DFT results

With r²SCAN+SOC, we obtain for the (100) surface of LaScP (I4/mmm) (6.3 Å film) a density of states within about 0.2 eV of the Fermi level of 1.064 states/eV per atom. Calculations on a (10-11)-oriented rhombohedral Mg4Au2In surface (R-3m) (11.9 Å thick film) with HSE06 (remark: doubtful: it includes the strain energy of another functional's geometry) yield a surface energy of 0.83 J/m2.